DFT results

compound & space group & theory & width of the hyperbolic region [eV] & mean imaginary part of the interband dielectric function from 800 to 2500 nm \\
\hline
Ca2NiZn7 intermetallic & P-4m2, #115 & r²SCAN & 0.00 & 44 \\
NdOs2 Laves phase & - & r²SCAN & 0.00 & 53 \\
MgNi2Al2 intermetallic & P4/mbm, #127 & r²SCAN & 0.00 & 29 \\
LaAuZn3 intermetallic & I4mm, #107 & r²SCAN & 0.00 & 46 \\
barium tin germanide (BaSn3Ge) & Cm, #8 & r²SCAN & 0.00 & 49 \\
Cu2CoGa & P4/mmm & r²SCAN & 0.00 & 17 \\
Ba7Ru4O15Cl2 & R-3m, #166 & r²SCAN & 0.30 & 1.8 \\
Sr3Au2 & P4/mbm & r²SCAN & 0.00 & 37 \\